Simulation summary

NH(ads) on clean Ir(111) (coverage 0.98 per nm², intact) was studied in r2SCAN+rVV10 (remark: this method missed its lab check), where its adsorption energy, negative when adsorption is favourable equals -4.59 eV.
the gas-phase dissociative ionization e⁻ + RhH(chd) → Rh(chd)⁺ + H + 2 e⁻ (chd: 1,3-cyclohexadiene) was studied in PBE0-D3(BJ)//ωB97X-D3(BJ) (remark: not checked against measurements), where its reaction threshold energy from thermochemistry at 0 K equals 8.67 eV.
Within GGA-PBEsol, ZrCo3B2 [R-3m] (r2SCAN structure) is found to have a specific Sharvin conductance, (0001) plane of 0.598 ×10¹⁵ S/m², a specific Sharvin conductance, (10-10) plane of 0.300 ×10¹⁵ S/m², a specific Sharvin conductance, (11-20) plane of 0.300 ×10¹⁵ S/m² and a specific Sharvin conductance, (10-11) plane of 0.470 ×10¹⁵ S/m².
Within r2SCAN with a full core hole, an O atom (neighbours Zn at 1.89 Å (which has 4 O), Zn at 1.94 Å (4 O), Zn at 1.98 Å (4 O), Zn at 2.08 Å (4 O)) in amorphous In-Zn oxide (In:Zn = 1:3) (defect-free, quenched sample 2, 1 eV broadening, energy scale calibrated to ZnO's measured peak) (remark: such values missed their lab check; a learned potential made the glass) is found to have an O K-edge absorption onset at a cross section of 0.25 Mb of 532.27 eV, an O K-edge XAS centroid (528–548 eV) of 538.74 eV, an O K-edge XAS peak position (1st of 3 peaks) of 534.7 eV, an E_peak (O K-edge XAS, 2nd of 3 peaks) of 537.6 eV and an O K-edge XANES peak position (peak 3 of 3) of 545.1 eV.
The reaction [C4H9S]* + Hf(NMe2)4 → NMe2* + [C4H9S]Hf(NMe2)3 (Hf(NMe2)4 = tetrakis(dimethylamido)hafnium) at a full inhibitor layer of butanethiol (bound by BuSH + OH* → C4H9S* + H2O; 2.7 per nm²), less one molecule per cell, on amorphous TiO2 with 4.1 OH/nm² (1.46 nm² cell, gas at 10 Pa) was studied in transition-state theory on HSE06-D3(BJ)//r2SCAN+rVV10 (remark: not checked against measurements; no saddle was found; one patch of a glass that a learned potential made; the adsorbed product is only the whole precursor, with a bridging ligand; the products lie above the transition state; with estimated vibrations), where its base-10 logarithm of the per-site net rate in s⁻¹ at 150 °C, assuming no competing reactions equals -1.3, its base-10 logarithm of the per-site net rate in s⁻¹ at 250 °C, assuming no competing reactions equals 2.7 and its base-10 logarithm of the per-site net rate in s⁻¹ at 350 °C, assuming no competing reactions equals 2.9.
CaZn5 [P6/mmm] was studied in PBEsol + Boltzmann transport (remark: the same calculation in r2SCAN missed its lab check), where its a-axis phonon-limited resistivity at 673 K equals 32.5 micro-ohm cm, its electron-phonon resistivity at 673 K along [001] equals 21.9 micro-ohm cm and its direction-averaged phonon-limited resistivity at 673 K equals 27.9 micro-ohm cm.
Within r2SCAN+rVV10, ZnO in the NaCl (B1) structure containing 41.7% magnesium on the metal sites (stress-free, one quasi-random Zn28Mg20O48 cell) (remark: this method missed its lab check) is found to have an energy referenced to the wurtzite polymorph of -19.3 meV per formula unit.
Within r²SCAN, a Ga atom (bonded to 5 O; 2.99 Å from the defect) at interstitial H (charge +1; as a hydroxyl; nearest metals Zn at 2.6 Å, In at 2.8 Å, Zn at 2.8 Å, In at 2.9 Å and Ga at 3.0 Å) in amorphous oxide with a metal composition of In:Ga:Zn = 5:1:3 (remark: such values missed their lab check; a learned potential made the glass; includes a lasting rearrangement of the glass) is found to have a ⁷¹Ga quadrupolar coupling constant C_Q of 15.9 MHz and a quadrupolar asymmetry parameter ηQ of 0.85.
Within rev-vdW-DF2//r2SCAN+rVV10, the etch step (*N)2(*NH)Si(OH) + HF(g) → (*N)(*NH)SiF(OH) + *NH (HF breaking the Si-N back bond (to *N)) on β-Si3N4(0001) slab capped with 6.0 NH2/nm² and 6.0 NH/nm² (1.50 nm² cell) (remark: r2SCAN+rVV10 missed its lab check on barriers; a higher saddle may lie on the way) is found to have an activation energy Ea with respect to the adsorbed reactant state of 1.86 eV, an E(TS) − E(separated reactants) of 1.18 eV and a backward activation energy Ea,b of 0.99 eV.
the gas-phase ion-pair formation e⁻ + TaEtCl3 → TaCl3⁻ + C2H5⁺ + e⁻ was studied in r2SCAN-D4//ωB97X-D3(BJ) (remark: not checked against measurements; a ground state's spin is unsure), where its reaction threshold energy from thermochemistry at 0 K equals 9.57 eV.
Within TASK on r2SCAN+rVV10 geometries, MoSe2 (2H polytype, P63/mmc) containing 3.2×10²⁰ Nb atoms per cm³ on 2% of its Mo lattice sites (bulk layered crystal, periodic array of neutral dopants, at the undoped r2SCAN+rVV10 lattice, no spin-orbit coupling) (remark: not checked against measurements) is found to have a shift of the valence band maximum on doping, referenced to the host atomic cores of 0.043 eV, a spectral weight retained by the valence band edge of 97 %, a Nb character of the VBM of 2.2 %, a doping-induced conduction band edge shift (aligned at the host cores) of 0.015 eV, a band-unfolding weight of the CBM state of 98 % and a proportion of the CBM wavefunction residing on Nb of 0.2 %.
Within PBEsol (partly with r2SCAN force constants) + T-matrix and Boltzmann transport, C on Al's site in α-Al2O3 [R-3c] (neutral, 1 unpaired electron, C relaxed off the site, 1e20 defects/cm³, averaged over directions) (remark: the same calculation in r2SCAN missed its lab check; leaves out scattering by the defect's spin or reorientation) is found to have a loss of lattice thermal conductivity (LTC) at room temperature of 16 % and an excess thermal resistivity at room temperature of 5.2 m K/kW.